Calculated properties

Crystal & Symmetry & Case & Functional & Energy of defect formation with the Fermi level at the gap centre [eV] \\
\hline
Zn2Si2AsP3 & C2 & Al on Si's site, in the growth that favours it most & r2SCAN with HSE06 band edges & 0.10 \\